We ran r2SCAN+rVV10 on a neutral Sn atom on Si's site in H-covered Si(111) (1.15 nm² cell) and found that its mean length of the Sn atom's bonds to the host (in the top atomic layer) is 2.53 Å, its mean length of the Sn atom's bonds to the host (in the second atomic layer) is 2.54 Å, its mean length of the Sn atom's bonds to the host (in the third atomic layer) is 2.54 Å, its mean length of the Sn atom's bonds to the host (in the fourth atomic layer) is 2.52 Å and its mean length of the Sn atom's bonds to the host (in the eighth atomic layer) is 2.52 Å.